Crystal & Space group & System & experiment & Theory & Remark & Result \\
\hline
CdIn$_{2}$Se$_{4}$ (cadmium indium selenide) & I-42m & (101)-oriented surface, 10.4 Å film & - & PBE & doubtful: it includes the strain energy of another functional's geometry & surface energy 0.47 J/m^2 \\
beta-Si$_{3}$N$_{4}$ & - & neutral nitrogen vacancy (V$_\text{N}$) (site 2 of 2), 28-atom cell & - & optB86b-vdW & - & total spin magnetic moment of the cell 0.999 Bohr magnetons; largest local spin magnetic moment μ$_{spin}$ 0.103 Bohr magnetons \\
Sr$_{12}$Si$_{8}$Sb$_{15}$Se & P1 & - & - & PBEsol & - & calculated widest band gap in the vicinity of the Fermi level 0.401 eV; calculated energy gap between occupied and unoccupied states 0.000 eV \\
MgHgF$_{4}$ (magnesium mercury fluoride) & Cmmm & neutral fluorine vacancy (V$_\text{F}$) (2-fold site), under -0.8% of biaxial strain in the (100) plane ({110} on the underlying tetragonal axes), 24-atom cell & - & PBE+D3(BJ) & doubtful & total spin magnetic moment of the cell 0.105 Bohr magnetons; largest local spin magnetic moment μ$_{spin}$ 0.068 Bohr magnetons \\
In$_{2}$GaP$_{3}$ (indium gallium phosphide) & P3m1 & silicon replacing phosphorus (Si$_\text{P}$) (site 5 of 6), 16.7% Si & - & vdW-DF2 & doubtful & total spin magnetic moment of the cell 0.084 Bohr magnetons; largest local spin magnetic moment μ$_{spin}$ 0.052 Bohr magnetons \\
In$_{5}$GaBAlP$_{8}$ & Pm & - & - & PBEsol & - & Ga–neighbour distance averaged over the 4 closest atoms 2.395 Å; B–neighbour distance averaged over the 4 closest atoms 2.134 Å \\
NiAs-type SnCu & P63/mmc & (10-10) surface, 14.2 Å film & - & PBEsol & - & surface energy 0.96 J/m^2 \\
ZrTiSe$_{4}$ (zirconium titanium selenide) & P2/m & freestanding sheet, 3 layers & - & PBE+D3(BJ) & - & mean nearest-neighbour distance 2.587 Å; thickness between the outermost atoms 15.18 Å; mean interlayer distance 5.977 Å \\
Ti$_{3}$F$_{6}$Br$_{4}$Cl$_{2}$ & C2/m & - & - & PBE+D3(BJ) & - & cell volume per atom 24.1 A^3/atom \\
K$_{2}$MgH$_{2}$F$_{2}$ & I4/mmm & (001)-oriented surface, 6.6 Å film & - & SevenNet-l3i5 (machine-learned potential) & - & surface energy 0.14 J/m^2 \\
rock-salt LiCl & Fm-3m & (110) surface, 8.9 Å film & bulk LiCl (Fm-3m): band gap 9.5 eV (approximate, exciton absorption not clearly separated, optical absorption) & HSE06@PBE & - & calculated bandgap 6.26 eV \\
Sc$_{3}$Zr$_{3}$FeTe$_{2}$ (scandium zirconium iron telluride) & Amm2 & - & - & r2SCAN & - & D(E) averaged from about 0.4 eV below to about 0.4 eV above E$_{F}$ 0.940 states/eV per atom \\